DFT results

Compound & Case & Theory & Remark & Result \\
\hline
hydroxylated alpha-phase Al2O3 (0001) with 15.3 × 10¹⁴ bridging OH groups per cm² & surface O atom (bonded to H and 2 Al, and to Mg of the adsorbate; 0.1 Å above the adsorbate-free surface's top heavy atom) beside the adsorbed product of the step O-H* + O-Mg(C5H5)* → (O)2Mg* + CpH (earlier: MgCp2 binds at O-H and loses Cp as CpH), coverage 0.73 per nm² & r2SCAN ΔSCF on r2SCAN+rVV10 geometries & its lab check passed, but had no case like this; the product may have lower forms & O 1s binding energy (referenced to the vacuum level of the adsorbate-free surface, calibrated to one measured line) 536.69 eV; O 1s relative binding energy (substrate line set to zero) 2.45 eV; O 1s BE shift from the substrate line (initial-state part only) 1.52 eV; final-state (screening) contribution to the O 1s binding energy shift from the substrate line 0.93 eV \\
hydroxylated m-HfO2(-111) slab with 2.3 singly coordinated and 2.3 bridge-bonded OH groups per nm² of surface & O atom (in C2CoNO3; bonded to C; one of 2 alike) of the adsorbed product of the step Co(CO)3(NO) → Co(CO)2(NO)* + CO, coverage 0.76 per nm² & r2SCAN ΔSCF on r2SCAN+rVV10 geometries & its lab check passed, but had no case like this; the product may have lower forms; less sure, as electrons probably drifted into a level that the hole pulls down & O 1s binding energy (referenced to the vacuum level of the adsorbate-free surface, calibrated to one measured line) 538.25 eV; O 1s relative binding energy (substrate line set to zero) 3.05 eV; final-state (screening) contribution to the O 1s binding energy shift from the substrate line 0.83 eV \\
amorphous SiO2 with 2.1 OSiMe3 and 2.1 OH per nm² & O atom (in C7H6O; bonded to C, and to Si of the surface) of reacted benzaldehyde (turned into C8H9O (with CH3 from the slab, on Si)), coverage 0.69 per nm² & HSE06 ΔSCF on r2SCAN+rVV10 geometries & its lab check passed, but had no case like this; one small patch, and a learned potential made the glass; the surface is metastable, as it has a lower form; other products may be lower & O 1s binding energy (referenced to the vacuum level of the adsorbate-free surface, calibrated to one measured line) 536.76 eV; O 1s relative binding energy (substrate line set to zero) -0.78 eV \\
hydroxylated monoclinic ZrO2(-111), with 4.5 bridging OH per nm² & surface O atom (bonded to H and Zr, and to Hf of the adsorbate; 0.9 Å above the adsorbate-free surface's top heavy atom) beside intact adsorbed Hf(OMe)4, coverage 0.75 per nm² & PBEsol ΔSCF on r2SCAN+rVV10 geometries & its lab check passed, but had no case like this; a bond of the surface opens & O 1s binding energy (referenced to the vacuum level of the adsorbate-free surface, calibrated to one measured line) 536.33 eV; O 1s relative binding energy (substrate line set to zero) 1.50 eV \\